Simulation summary

Fe6BSiGe in P-6 by r²SCAN -> total magnetic moment per atom 1.5 μ_B/atom
Pt4NiCu4 in I4/mmm, (001) surface, 3.7 Å film by HSE -> total magnetic moment per atom 0.2 μ_B/atom
Pd4Ni, (001)-oriented slab, about 9 Å thick ({100} on the underlying cubic axes), with Pt for the outermost Pd by SCAN+rVV10 -> total magnetic moment per atom 0.5 μ_B/atom
NbV3Te8 in R-3m, nanosheet, 2 layers by LDA -> total magnetic moment per atom 0.3 μ_B/atom
K2CuVS4 in Fddd, (100) facet, 6.7 Å film by GGA-PBEsol -> total magnetic moment per atom 0.2 μ_B/atom
V3PO7, (11-20)-oriented slab, about 8 Å thick (on the ordered crystal's own axes), with Ti for the outermost V by GGA-PBEsol -> total magnetic moment per atom 0.5 μ_B/atom
Cs2RbMnO4 in Imm2 by r2SCAN+rVV10 -> total magnetic moment per atom 0.2 μ_B/atom
FeB4 in P63/mmc, (10-10) facet, 4.9 Å film by GGA-PBEsol -> total magnetic moment per atom 0.1 μ_B/atom
CsInVCl6 in P312, (11-20) facet, 13.0 Å film by r²SCAN (remark: not the ground state) -> total magnetic moment per atom 0.3 μ_B/atom
HfNbMn2 in P4/mmm, (110) facet, 6.5 Å film by LDA -> total magnetic moment per atom 0.5 μ_B/atom
PtNi3 in C2/m, (010) surface, 7.8 Å film by HSE (remark: doubtful: the cells may be in different spin or electronic states, so their differences needn't come from the stated change) -> total magnetic moment per atom 0.8 μ_B/atom
Mn2Co2Ni2Au2N in Fmmm by GGA-PBEsol -> total magnetic moment per atom 1.0 μ_B/atom